formula & space group & method & average volume per atom [A^3/atom] \\
\hline
Cl$_8$Fe$_2$Sb & C2/m & r²SCAN+U+rVV10 & 26.8 \\
BeO$_6$Si$_2$V & C2/c & r²SCAN+U & 10.5 \\
F$_9$Li$_2$PuRb$_3$ & P$\bar{3}$m1 & r²SCAN+U & 16.0 \\
Hf$_2$N$_6$NbZr$_3$ & C2/m & DFT-r2SCAN & 11.7 \\